Computed values

Crystal	Space group	System	Theory	Remark	Result
Si (silicon)	Fd-3m	mode I cleavage on (311), cut across the 0.41 Å interlayer gap	r2SCAN	-	largest atomic magnetic moment (at a rigid opening of 3.6 Å) 0.13 μB; largest atomic magnetic moment (rigidly separated, far apart) 0.16 μB
Co	P63/mmc	free-standing 1.27 nm diameter [2-1-10] nanowire, 30 atoms per repeat	r2SCAN on rescaled PBEsol geometries	-	largest atomic magnetic moment 1.99 μB; lowest atomic magnetic moment (negative if opposed to the largest) 1.78 μB; net sum of the atomic magnetic moments (per 30-atom cell) 55.94 μB
RuAl	Pm-3m	free-standing 0.57 nm diameter [110] nanowire, 8 atoms per repeat, as Al4Ru4	RPBE on rescaled r2SCAN geometries	functionals differ widely on its moments; its moments gain little, and may vanish with more k-points	largest atomic magnetic moment 0.27 μB; lowest atomic magnetic moment (negative if opposed to the largest) -0.01 μB; net sum of the atomic magnetic moments (per 8-atom cell) 0.74 μB
Ru (ruthenium)	P63/mmc	freestanding 0.64-nm-diameter nanowire oriented along the [0001] direction, 10 atoms per period	RPBE on rescaled r2SCAN geometries	-	largest atomic magnetic moment 1.59 μB; lowest atomic magnetic moment (negative if opposed to the largest) -0.86 μB; net sum of the atomic magnetic moments (per 10-atom cell) 2.91 μB